DFT results

At the HSE level, Zr(La) (15-fold site) in orthorhombic La₃AlO in Cmcm, No. 63 (sublattice concentration 1/18) shows an energy of substitution of 0.52 eV.
At the r²SCAN level, Si(P) in monoclinic BeGePAs in Cc, No. 9 (sublattice concentration 1/8) shows an energy of substitution of 1.79 eV.
At the DFT-LDA level, Pt substituting for Nb (next to 2 Au and 12 Nb) in Nb3Au2 in I4/mmm (1 in 15) (remark: doubtful: it includes the strain energy of another functional's geometry) shows an energy of substitution of 0.00 eV.
At the DFT-LDA level, Nb(Si) in orthorhombic Cu₂HgSiS₄ in Pmn2₁, No. 31 (sublattice concentration 1/4) (remark: doubtful: it includes the strain energy of another functional's geometry) shows an energy of substitution of 0.41 eV.
At the GGA-PBEsol level, Bi(As) in monoclinic CuAsTe₃ in P2₁, No. 4 (sublattice concentration 1/8) shows an energy of substitution of -0.40 eV.
According to r²SCAN, N(O) (2-fold site) in orthorhombic MgVO₃ in Cmcm, No. 63 (sublattice concentration 1/24) has an energy of substitution of 3.55 eV.
At the LAK level, Sn(Sb) in orthorhombic Sr₂CdAsSb in Cmc2₁, No. 36 (sublattice concentration 1/6) (remark: doubtful: it includes the strain energy of another functional's geometry) shows an energy of substitution of 1.57 eV.
According to GGA-PBEsol, Pb(Si) (site 2 of 2) in tetragonal Ti₄Pt₄GeSi₃ in I-42m, No. 121 (sublattice concentration 1/6) has an energy of substitution of 1.78 eV.